Calculated properties

- Mo2RuNi (Pmm2, #25): r2SCAN volumetric mass density 10.58 g cm⁻³, average nearest-neighbor distance 2.647 Å, lattice constant a 2.734 Å, b-axis lattice constant 4.311 Å, c lattice constant 4.684 Å, ⟨dNN⟩ (Ru site, 12-fold coordination) 2.696 Å